Computed values

LAK + Boltzmann transport with a constant mean free path run on LuCu5 [F-43m], r2SCAN structure (remark: the same calculation in r2SCAN missed its lab check) finished: Hall carrier density at 295 K from the absolute value of the average Hall coefficient = 6.66 ×10²² cm⁻³, carrier Hall mobility normalised to a mean free path of 1 nm at 295 K = 0.706 cm2/V·s
HSE06 + Boltzmann transport with a constant mean free path run on NiLuBC [No. 129], r2SCAN lattice parameters and atomic positions (remark: the same calculation in r2SCAN missed its lab check) finished: Hall carrier density at 295 K from the absolute value of the average Hall coefficient = 1.21 ×10²² cm⁻³, carrier Hall mobility normalised to a mean free path of 1 nm at 295 K = 2.22 cm2/V·s
r²SCAN + spin-orbit coupling + Boltzmann transport with a constant mean free path run on Au2Al [Pnma], r2SCAN structure, axes b < a < c (remark: the same calculation in r2SCAN missed its lab check) finished: Hall carrier density at 295 K from the absolute value of the average Hall coefficient = 2.13 ×10²² cm⁻³, carrier Hall mobility normalised to a mean free path of 1 nm at 295 K = 1.88 cm2/V·s
HSE06 + Boltzmann transport with a constant mean free path run on InPdY [No. 189], r2SCAN lattice parameters and atomic positions (remark: the same calculation in r2SCAN missed its lab check; may not be converged; so anisotropic that a polycrystal's value can lie far from the mean) finished: Hall carrier density at 295 K from the absolute value of the average Hall coefficient = 2.21 ×10²² cm⁻³, carrier Hall mobility normalised to a mean free path of 1 nm at 295 K = 1.68 cm2/V·s
LAK + Boltzmann transport with a constant mean free path run on SnPtY [No. 62], r2SCAN-optimized geometry with lattice parameters b < a < c (remark: the same calculation in r2SCAN missed its lab check; so anisotropic that a polycrystal's value can lie far from the mean) finished: Hall carrier density at 295 K from the absolute value of the average Hall coefficient = 2.66 ×10²² cm⁻³, carrier Hall mobility normalised to a mean free path of 1 nm at 295 K = 1.24 cm2/V·s
PBEsol + Boltzmann transport with a constant mean free path run on OsHfSi [No. 46], DFT-r2SCAN optimised structure, c_0 < a_0 < b_0 (remark: the same calculation in r2SCAN missed its lab check; so anisotropic that a polycrystal's value can lie far from the mean) finished: Hall carrier density at 295 K from the absolute value of the average Hall coefficient = 1.08 ×10²² cm⁻³, carrier Hall mobility normalised to a mean free path of 1 nm at 295 K = 1.78 cm2/V·s
r²SCAN + Boltzmann transport with a constant mean free path run on Rh5Ca2B4 [No. 69], structure optimized with r2SCAN, axes chosen so that c > b > a (remark: this method missed its lab check) finished: Hall carrier density at 295 K from the absolute value of the average Hall coefficient = 1.27 ×10²² cm⁻³, carrier Hall mobility normalised to a mean free path of 1 nm at 295 K = 2.74 cm2/V·s
PBEsol + Boltzmann transport with a constant mean free path run on rocksalt LuS, r2SCAN lattice parameters and atomic positions (remark: the same calculation in r2SCAN missed its lab check) finished: Hall carrier density at 295 K from the absolute value of the average Hall coefficient = 3.40 ×10²² cm⁻³, carrier Hall mobility normalised to a mean free path of 1 nm at 295 K = 1.96 cm2/V·s
HSE06 + Boltzmann transport with a constant mean free path run on ScNiSn [P-62m], r2SCAN structure (remark: the same calculation in r2SCAN missed its lab check; so anisotropic that a polycrystal's value can lie far from the mean) finished: Hall carrier density at 295 K from the absolute value of the average Hall coefficient = 1.59 ×10²² cm⁻³
LAK + Boltzmann transport with a constant mean free path run on Ir5La [No. 191], r2SCAN lattice parameters and atomic positions (remark: the same calculation in r2SCAN missed its lab check) finished: Hall carrier density at 295 K from the absolute value of the average Hall coefficient = 3.95 ×10²² cm⁻³, carrier Hall mobility normalised to a mean free path of 1 nm at 295 K = 2.03 cm2/V·s
HSE06 + Boltzmann transport with a constant mean free path run on BeIr5Mg2B2 [No. 127], r2SCAN lattice parameters and atomic positions (remark: the same calculation in r2SCAN missed its lab check; may not be converged; so anisotropic that a polycrystal's value can lie far from the mean) finished: Hall carrier density at 295 K from the absolute value of the average Hall coefficient = 3.85 ×10²² cm⁻³, carrier Hall mobility normalised to a mean free path of 1 nm at 295 K = 1.27 cm2/V·s
r²SCAN + Boltzmann transport with a constant mean free path run on AuZr2 [No. 139], r2SCAN lattice parameters and atomic positions (remark: this method missed its lab check; the lattice has imaginary phonons at 295 K in one or more functionals) finished: Hall carrier density at 295 K from the absolute value of the average Hall coefficient = 1.74 ×10²² cm⁻³, carrier Hall mobility normalised to a mean free path of 1 nm at 295 K = 1.79 cm2/V·s